Simulation summary

non-crystalline HfO2 with 6.7 F atoms per square nanometre, ligand transfer F* + Ga(NMe2)3 → NMe2* + GaF(NMe2)2, which hands NMe2 to a top Hf atom (originally bonded to 5 F and 1 O), surface unit cell of 1.19 nm² | r2SCAN+rVV10 (remark: this method missed its lab check on barriers; a higher saddle may lie on the way; a lower path may exist; one patch of a glass that a learned potential made; the surface is metastable, as it has a lower form) | activation barrier (from the adsorbed state): 1.87 eV | transition-state energy (relative to the separated reactants): -0.64 eV | reverse barrier (from the adsorbed products): 0.46 eV
ordered Hf0.5Zr0.5O2 [Pc], nearest-neighbor Sr_Hf–H_i pair, C1-symmetric defect in the -3 charge state, polar orthorhombic host with alternating hafnium and zirconium (001) planes | HSE06 at r2SCAN's lattice | bond length H-Zr (at the defect): 2.015 Å
the reaction cyclo[CCHCH(O)CHCHCH]* → cyclo[CCCH(O)CHCHCH]* + H* on Mo(321) | rev-vdW-DF2 | C-H distance in the transition state (breaking bond): 1.44 Å | magnitude of the transition state's imaginary frequency (rigid slab): 863 cm-1 | net Bader charge on the adsorbate in the transition state: -2.22 e | zero-point correction to the forward barrier: -0.15 eV
amorphous TiO2, reaction Ti-O + H2O → Ti-OH + H-O of one molecule with one Ti-O bond, at one 1.82 Å bond picked for a low product, with the attacked Ti bonded to 5 O, and the leaving O to 2 Ti at an angle of 146° to the bond | r2SCAN+rVV10 (remark: barely checked against measurements; a learned potential made the glass; other bonds change too; probably about 0.2 eV too low, to judge by coupled cluster on molecules; the search is unsure in glasses with a metal; the attacked bond doesn't fully break) | transition-state energy (relative to the free gas and the empty glass): 0.60 eV | activation barrier (from the molecule's lowest state beside the bond): 0.37 eV
reactant complex of the gas-phase reaction Mo(cyclo[CH2CHCHCHCHCHCH])(CO)2 + Si(NH2)4 → MoH(cyclo[CH2CHCHCHCHCHCH])(NHSi(NH2)3)(CO)2, singlet; second reactant: a molecular model of an amino group; surface modeled: silicon nitride | ωB97X-D3(BJ) | entropy at 298 K and 1 bar relative to the separated reactants: -180.0 J/(mol K) | total Hirshfeld charge on the first reactant's atoms: -0.17 e
Ru_Al at the 35.4° Σ27 (1 -4 1)/(-11 -4 5) asymmetric GB in RuAl (CsCl structure), antisite coverage 3.53 atoms/nm², most stable arrangement identified | RPBE (remark: not checked against measurements) | segregation energy from a substitutional site in bulk RuAl (negative if bound) (mean per antisite atom): -0.70 eV
NiCl2(10-14) facet, reaction NiI2* → Ni vacancy + NiI2(g) at a top Ni atom (originally bonded to 5 Cl), surface unit cell of 1.44 nm² | RPBE//r2SCAN+rVV10 (remark: not checked against measurements) | desorption energy of the etch product: 0.99 eV
a-Ta2O5 with a surface OH coverage of 4.7 per nm², reaction [C2H5O]* + MoCl5 → Cl* + [C2H5O]MoCl4 at a full inhibitor layer of ethanol (bound by EtOH + OH* → C2H5O* + H2O; 4.7 per nm²), 1.27 nm² surface unit cell | optB88-vdW//r2SCAN+rVV10 (remark: not checked against measurements; a higher saddle may lie on the way; from a constrained structure, not a true saddle; one patch of a glass that a learned potential made; the products lie above the transition state; the slab has a lower form; the top may be a constrained point on the way into the layer) | transition-state energy (relative to the separated reactants): -0.53 eV
low-density amorphous InGaZnO4 (5.53 g/cm³), In atom (bonded to 6 O; 3.57 Å from the defect) at an O vacancy holding one H (charge +1; as H on metal; the missing O was bonded to 3 In and 1 Ga; nearest metals Ga at 1.9 Å, In at 2.2 Å, In at 2.4 Å, In at 2.6 Å and Zn at 3.3 Å) | r2SCAN (remark: such values missed their lab check, which had only other elements; a learned potential made the glass; includes a lasting rearrangement of the glass) | quadrupole coupling C_Q of ¹¹⁵In: -115 MHz | field-gradient asymmetry η: 0.57
the gas-phase dissociative ionization e⁻ + SF2 → SF + F⁺ + 2 e⁻ | PBE0-D3(BJ)//ωB97X-D3(BJ) (remark: not checked against measurements) | thermochemical threshold energy at 0 K: 21.17 eV
amorphous In-Ga-Zn-O (In:Ga:Zn = 1:2:1), O atom (bonded to 3 Ga; 3.38 Å from the defect) at interstitial H (charge +1; as a hydroxyl; nearest metals In at 2.5 Å, Ga at 2.5 Å, In at 2.6 Å, Ga at 3.0 Å and Ga at 3.0 Å) | r2SCAN (remark: such values missed their lab check; a learned potential made the glass; includes a lasting rearrangement of the glass) | quadrupole coupling C_Q of ¹⁷O: 5.24 MHz | field-gradient asymmetry η: 0.27
a C dangling bond (backed by three Si) near the interface of SiO2 on the polar faces of 4H-SiC, 0.8 Å into the 4H-SiC from interface 2, the C face, (000-1), of 4H-SiC against SiO2, total charge 0, reaction: among the atoms of C• + HCl, a step that breaks Cl-H and forms Si-Cl and O-H | LC-ωPBE (remark: one path at one site in one model; not checked against measurements) | energy of the initial state relative to the neutral dangling bond alone and HCl in the gas: 0.34 eV | energy of the final state relative to the neutral dangling bond alone and HCl in the gas: 1.63 eV | reaction energy from separated reactants to separated products: 2.83 eV
bare Cu(111), reaction RuO4 → RuO3* + O* at a full inhibitor layer of diethyl sulfide (bound by Et2S → C4H9S* + ½ H2; 2.7 per nm²), less one molecule per cell,, 1.48 nm² cell, gas at 10 Pa | transition-state theory on optB88-vdW//r2SCAN+rVV10 (remark: not checked against measurements; with estimated vibrations) | Arrhenius activation energy of the reaction from the adsorbed state (250 °C): 0.87 eV | log10 of the rate constant of the reaction from the adsorbed state in s⁻¹ (250 °C): 4.8 | log10 of the reverse rate constant in s⁻¹ (250 °C): 9.8 | log10 of the forward rate per site in s⁻¹, ignoring the reverse reaction (250 °C): 4.1
organosilicate glass (SiCOH) with 25% of the bridging O atoms replaced by CH2 (Si32C16O48H32 supercell), reaction Si-O + H2 → Si-H + H-O of one molecule with one Si-O bond, single site chosen for a low-energy transition state: bond length 1.63 Å, Si under attack with 3 O and 1 C neighbors, departing O with 2 Si neighbors and a bond angle of 138° | rev-vdW-DF2 on r2SCAN+rVV10 geometries (remark: barely checked against measurements; the glass is a bond-switching model; probably about 0.2 eV too low, to judge by coupled cluster on molecules) | transition-state energy (relative to the free gas and the empty glass): 2.10 eV | activation barrier (from the molecule's lowest state beside the bond): 2.24 eV
amorphous In-Ga-Zn-O (In:Ga:Zn = 5:1:3), O atom (bonded to 2 In and 1 Ga; 3.47 Å from the defect) at an O vacancy (charge 0; the missing O was bonded to 2 In, 1 Ga and 1 Zn; nearest metals In at 1.6 Å, In at 2.0 Å, Zn at 2.5 Å, Ga at 2.8 Å and Zn at 3.6 Å) | r2SCAN (remark: not checked against measurements; a learned potential made the glass; with the core hole its sign may differ) | initial-state O 1s binding-energy shift (relative to its element's mean in the defect-free film): 0.16 eV | initial-state O 1s binding-energy shift (relative to the same atom without the defect): -0.06 eV
gaseous BMe2F | PBE0-D3(BJ) | dipole moment: 1.40 D | HOMO energy: -8.70 eV | calculated HOMO-LUMO gap: 8.48 eV | zero-point energy: 208.5 kJ/mol | standard entropy at 298 K: 305 J/(mol K) | harmonic wavenumber of the strongest infrared band: 1349 cm-1
gas-phase electron–NbS2 collision process yielding the NbS⁺ fragment ion, a neutral S atom and 2 free electrons | r2SCAN-D4//ωB97X-D3(BJ) (remark: not checked against measurements) | thermochemical threshold energy at 0 K: 12.64 eV
α-As2Te3, point defect Sn_As, 4i Wyckoff site, 6 Te neighbours, mean distance 2.87 Å | r2SCAN+rVV10 with HSE06 band edges (remark: a charge may not be stable; this method missed its lab check on levels) | zero phonon line (hole capture at charge -1): 0.49 eV | relaxation energy (hole capture at charge -1): 0.09 eV | emission width at 300 K (hole capture at charge -1): 0.16 eV
a-SiO2 with a surface OH coverage of 4.1 per nm², reaction O-[C4H12NSi]* + Hf(NMe2)4 → O-Hf(NMe2)3* + [C4H12NSi]NMe2 (Hf(NMe2)4 = tetrakis(dimethylamido)hafnium) at a full inhibitor layer of bis(dimethylamino)dimethylsilane (bound by SiMe2(NMe2)2 + H* → SiC4H12N* + C2H7N; 2.1 per nm²), less one molecule per cell,, 1.45 nm² surface unit cell | optB88-vdW//r2SCAN+rVV10 (remark: not checked against measurements; one patch of a glass that a learned potential made; the reference layer relaxed to a lower form; the slab has a lower form) | transition-state energy (relative to the separated reactants): 0.47 eV | activation barrier (from the adsorbed state): 1.59 eV | reaction energy (from the separated reactants to the adsorbed products): -1.12 eV | reaction energy (from the separated reactants to the separated products): -0.42 eV
dissociation of adsorbed CH3OH to adsorbed CH3 and OH on Sc/Si-terminated ScSi(010) (c < a < b setting) | harmonic transition-state theory on RPBE//rev-vdW-DF2 | log10 of the reaction probability per collision from the gas (300 °C): -6.9
reaction of HF with SiF3–OSi(OH)F2 (model compound for SiO2) that cleaves the Si–O linkage in aqueous solution, 3 additional explicit H₂O, etchant at 1 mol L⁻¹, associative reaction path | ωB97M-V/SMD//B3LYP-D4 (remark: this method missed its lab check) | gas-phase electronic part of the Gibbs energy barrier at 25 °C: 0.1 kJ/mol | continuum solvation part of the Gibbs energy barrier at 25 °C: -38.7 kJ/mol | zero-point part of the Gibbs energy barrier at 25 °C: 4.3 kJ/mol | thermal enthalpy part of the Gibbs energy barrier at 25 °C: -1.1 kJ/mol | entropic (-TΔS) part of the Gibbs energy barrier at 25 °C: 56.2 kJ/mol
rutile TiO2 supercell of 16 formula units containing 1 oxygen vacancy and 2 N substituting for O, lowest-energy configuration found, relaxed to zero stress, space group Cm, parent rutile axes with a ≤ b | r2SCAN+rVV10 (remark: this method missed its lab check; the cell is polar, so this may be a frozen ferroelectric's response; undoped rutile TiO2 comes out much too soft) | soft-mode frequency along a: 157 cm-1 | soft-mode frequency along b: 157 cm-1 | soft-mode frequency along c: 51 cm-1 | soft-mode share of the ionic permittivity along a: 0.16 | soft-mode share of the ionic permittivity along b: 0.16 | soft-mode share of the ionic permittivity along c: 0.54
an O vacancy near the interface of amorphous Al2O3 on amorphous InGaZnO4, 5.1 Å into the amorphous Al2O3 from interface 2, total charge 0, reaction: the O vacancy + H2 → 2 H on its cations | r2SCAN+rVV10 (remark: one path at one site in one model; not checked against measurements) | energy of the initial state relative to the neutral site alone and H2 in the gas: 0.68 eV | energy of the transition state relative to the neutral site alone and H2 in the gas: 1.26 eV | energy of the final state relative to the neutral site alone and H2 in the gas: -0.38 eV
gas-phase reaction AlH2(CH2CHCH2) → AlH(CH2CHCH2) + H | optB88-vdW//PBE0-D3(BJ) (remark: not checked against measurements) | reaction enthalpy at 298 K: 332.3 kJ/mol
the reaction Al(hfac)(CH3)* → Al(CH3)* + hfac* on Rh(111), hfac: hexafluoroacetylacetonate | rev-vdW-DF2 (remark: this method puts whole depositions too far uphill) | reaction energy (each species adsorbed separately): 1.12 eV
gaseous Rh(PMe3), name: (trimethylphosphine)rhodium | ωB97M-V without VV10//ωB97X-D3(BJ) | dipole moment: 0.79 D
amorphous In-Ga-Zn-O (In:Ga:Zn = 1:3:2), Zn atom (bonded to 4 O at 1.90 to 2.10 Å), defect-free, melt-quenched sample 3 | r2SCAN with semicore states (remark: such values missed their lab check; a learned potential made the glass) | quadrupole coupling C_Q of ⁶⁷Zn: 14.4 MHz
CNC(CH3)NC(ads) → CNC(CH2)NC(ads) + H(ads) on CoSi(100) with mixed Co/Si termination | optB88-vdW//rev-vdW-DF2 (remark: the same calculation in rev-vdW-DF2 missed its lab check) | activation barrier from the adsorbed reactant: 1.08 eV
SiF3I(a) → SiF2I(a) + F(a) on the Si-terminated (111) face of NiSi2 | harmonic transition-state theory on optB88-vdW//rev-vdW-DF2 (remark: the same calculation in rev-vdW-DF2 missed its lab check on barriers; the path may rise further; only an estimate, as no saddle converged) | log10 of the forward rate constant in s⁻¹ (200 °C): 7.4 | log10 of the forward rate constant in s⁻¹ (300 °C): 8.2 | log10 of the forward rate constant in s⁻¹ (400 °C): 8.8 | log10 of the backward rate constant in s⁻¹ (300 °C, per site at unit coverages): 2.0 | log10 of the reaction probability per collision from the gas (300 °C): -4.6
wurtzite AlN alloyed with Sc at 16.7% of the cation sites, fully relaxed, one Al40Sc8N48 SQS, uniform switching through the layered hexagonal (P6_3/mmc) structure | LDA (remark: not checked against measurements) | switching barrier: 111.7 meV per formula unit | energy of the reversed state relative to the start, with the dopants left in place: 0.9 meV per formula unit
Pca21-phase HfO2 with lanthanum on 6.25% of its cation sites, 1.56% of its O sites vacant to compensate and a further 3.12% vacant without compensation, fully relaxed, one Hf30La2O61 special quasirandom structure (SQS), single-domain, x_1 along the long axis and x_3 along P, with P referenced to fluorite | PBEsol (remark: not checked against measurements; the gap is narrow, which makes responses unsure) | elastic constant C44: 84 GPa | elastic constant C55: 79 GPa | elastic constant C66: 109 GPa
La-substituted polar orthorhombic HfO2 with La on 12.5% of cation sites and 3.12% of the O sites vacant to compensate it, film orientation (001), biaxial strain -2%, alloy model: one Hf28La4O62 SQS, domain state: single, tensor axes: 1 = long axis, 3 = P direction from the fluorite reference | r2SCAN (remark: not checked against measurements; the polar phase is strongly distorted) | elastic constant C11: 355 GPa | elastic constant C22: 380 GPa | elastic constant C33: 403 GPa | elastic constant C23: 149 GPa | elastic constant C13: 136 GPa | elastic constant C12: 161 GPa